tetragonal NaGaS$_{2}$ (I$\bar{4}$2d) | hybrid DFT (HSE06) | calculated smallest direct gap: 3.843 eV | hole mass (harmonic mean over directions): 0.675 m_e